First-principles data

Crystal & Space group & Case & Method & Remark & Vertical emission energy if radiative (electron capture at charge +3) [eV] & Vertical photoionization energy (electron release from charge +2) [eV] \\
\hline
monoclinic HfO2 & P21/c & interstitial Co, net spin 2 μB at charge +3 and 1 μB at charge +2 & DD-r2SCAN & such values missed their lab check & 4.15 & 5.98 \\